Q: What does r²SCAN+rVV10, from the Fermi surface give for Li3SrGeN2 (P2_1/m, #11)?
A: The average plasma frequency is 2.93 eV.

Task: estimate the r²SCAN, from the Fermi surface result for CaIn2 (P6_3/mmc, #194).
Answer: average plasma frequency 2.04 eV

Q: What does r²SCAN+D4, from the Fermi surface give for RhTe3 (Pnma, #62)?
A: The average plasma frequency is 2.65 eV.

Task: estimate the r²SCAN, from the Fermi surface result for Y4BCF (R-3m, #166).
Answer: average plasma frequency 1.75 eV

Task: estimate the r²SCAN+rVV10, from the Fermi surface result for Chevrel-phase Mo3Te4.
Answer: average plasma frequency 1.14 eV

Q: What does r²SCAN, from the Fermi surface give for Ca5Pd2 (C2/c, #15)?
A: The average plasma frequency is 2.69 eV.

Task: estimate the r²SCAN+rVV10, from the Fermi surface result for La2Al2I (P-6m2).
Answer: average plasma frequency 2.89 eV

Q: What does r²SCAN, from the Fermi surface give for Hf2TiSb (I-4)?
A: The average plasma frequency is 1.35 eV.

Task: estimate the r²SCAN+rVV10, from the Fermi surface result for LaRuH4 (Ama2, #40).
Answer: average plasma frequency 3.32 eV

Q: What does r²SCAN, from the Fermi surface give for Ta3Sn (Pm-3n, #223)?
A: The average plasma frequency is 3.92 eV.

Q: What does r²SCAN, from the Fermi surface give for Sc2Co2In (P4/mbm, #127)?
A: The average plasma frequency is 3.02 eV.

Q: What does r²SCAN+rVV10, from the Fermi surface give for Nd2SbTe3 (P4mm, #99)?
A: The average plasma frequency is 4.02 eV.

Task: estimate the r²SCAN, from the Fermi surface result for La2CCl (P6_3/mmc, #194).
Answer: average plasma frequency 3.31 eV

Task: estimate the r²SCAN, from the Fermi surface result for CaPdZn (Pnma, #62).
Answer: average plasma frequency 4.82 eV

Task: estimate the r²SCAN+rVV10, from the Fermi surface result for PrRh2IrB2 (P6_222, #180).
Answer: average plasma frequency 4.73 eV

Q: What does PBE, from the Fermi surface give for NaCu4S3 (Cmcm)?
A: The average plasma frequency is 2.17 eV.

Task: estimate the r²SCAN, from the Fermi surface result for KPd6B2 (P-31m).
Answer: average plasma frequency 5.01 eV

Q: What does r²SCAN, from the Fermi surface give for BaTh2Pd3P3 (P-6m2, #187)?
A: The average plasma frequency is 1.98 eV.

Task: estimate the r²SCAN, from the Fermi surface result for Pd2Be11 (R3m, #160).
Answer: average plasma frequency 3.20 eV

Q: What does r²SCAN, from the Fermi surface give for Zr2PCl2 (R-3m, #166)?
A: The average plasma frequency is 1.75 eV.

Task: estimate the r²SCAN+rVV10, from the Fermi surface result for PdBi (P63/mmc).
Answer: average plasma frequency 7.20 eV

Task: estimate the r²SCAN, from the Fermi surface result for KTi3Bi3Te (Fmmm, #69).
Answer: average plasma frequency 2.42 eV

Q: What does r²SCAN+rVV10, from the Fermi surface give for PbNb6S8 (P-3, #147)?
A: The average plasma frequency is 2.18 eV.

Task: estimate the r²SCAN, from the Fermi surface result for ScFe2Ir5 (I4/mmm, #139).
Answer: average plasma frequency 2.72 eV

Task: estimate the r²SCAN, from the Fermi surface result for V2Mn3Si2 (Immm, #71).
Answer: average plasma frequency 3.08 eV

Task: estimate the r²SCAN+rVV10, from the Fermi surface result for Ti2InB2 (P-6m2).
Answer: average plasma frequency 3.70 eV

Task: estimate the r²SCAN, from the Fermi surface result for K2CaCu3Sb3 (P6_3/mcm, #193).
Answer: average plasma frequency 3.80 eV

Q: What does r²SCAN, from the Fermi surface give for Li2IrGa (F-43m, #216)?
A: The average plasma frequency is 6.74 eV.

Q: What does r²SCAN, from the Fermi surface give for BaCu2Sb2 (I4/mmm)?
A: The average plasma frequency is 3.70 eV.

Q: What does r²SCAN, from the Fermi surface give for L12 Ni3Sn (Pm-3m)?
A: The average plasma frequency is 1.74 eV.

Task: estimate the r²SCAN, from the Fermi surface result for Nb5Se2S2 (C2/m).
Answer: average plasma frequency 3.16 eV

Q: What does r²SCAN, from the Fermi surface give for Zr8Ti2Sb7 (P-31m, #162)?
A: The average plasma frequency is 2.06 eV.